Calculated properties

formula & space group & system & theory & remark & result & experiment \\
\hline
ZrO2 & P4_2/nmc, no. 137 & under +1.5% shear between [001] and [110] & WC & doubtful & hole conductivity effective mass (directional harmonic mean) 1.583 m_0 & - \\
KGaBr6 & P1, no. 1 & uniaxial [001] strain of -2% & r²SCAN & doubtful & hole conductivity effective mass (directional harmonic mean) 2.754 m_0 & - \\
MgZn4Se2Te3 & R3m, no. 160 & +2% [11-20] uniaxial strain, lateral dimensions fixed & PBEsol & - & hole conductivity effective mass (directional harmonic mean) 0.224 m_0; strain-induced change in total energy 2.450 meV atom⁻¹; uniaxial stress (tension positive) 1.579 GPa & - \\
Sr4BiBr5 & C2/m, no. 12 & - & GLLB-SC & - & hole conductivity effective mass (directional harmonic mean) 0.622 m_0 & - \\
BeO & Fm-3m & - & PBEsol & - & hole conductivity effective mass (directional harmonic mean) 0.960 m_0; Voigt–Reuss–Hill shear modulus 165.4 GPa; Hill Young's modulus EH 407.7 GPa; C11 338.4 GPa; C12 211.3 GPa & BeO (P63mc): shear modulus 159 GPa (298 K, polycrystal average from single-crystal values), Young's modulus 345 GPa \\
C10H12N4O5Se & P1, no. 1 & - & rVV10 & doubtful: two programs disagree under rVV10 & hole conductivity effective mass (directional harmonic mean) 5.074 m_0 & - \\
RbTaI6 & R-3m, no. 166 & - & PBEsol & doubtful: it relaxed to a cell whose proportions differ from the given one's by over 8% & hole conductivity effective mass (directional harmonic mean) 0.885 m_0; C11 9.40 GPa; C12 9.27 GPa; C13 8.40 GPa; C33 27.83 GPa & - \\
InAlN2 & C2/m, no. 12 & - & PBEsol & - & hole conductivity effective mass (directional harmonic mean) 0.577 m_0 & - \\
C18H10Br2N2 & P2_1/c, no. 14 & - & SCAN & - & hole conductivity effective mass (directional harmonic mean) 2.887 m_0 & - \\
C2H6Se6 & P2_1/c, no. 14 & uniaxial [010] strain of -0.5% & rVV10 & - & hole conductivity effective mass (directional harmonic mean) 1.724 m_0; strain-induced change in total energy 0.016 meV atom⁻¹; uniaxial stress (tension positive) -0.051 GPa & - \\
SrLu2HfO6 & R-3, no. 148 & -2% biaxial strain parallel to (0001) & r²SCAN & - & hole conductivity effective mass (directional harmonic mean) 3.110 m_0 & - \\
Cs3RbLi2BiAs & P3m1, no. 156 & - & r²SCAN & - & hole conductivity effective mass (directional harmonic mean) 0.474 m_0 & - \\